Crystal & Symmetry & Functional & Result \\
\hline
NaLiCuOF$_2$ & P1 & r2SCAN & computed band gap 0.0 eV \\
RuReO$_6$ & R-3 & r2SCAN & density 6.41 g/cm³; energy above competing phases 57 meV/atom; cohesive energy 5.18 eV/atom; states at Fermi level 0.14 per eV per atom \\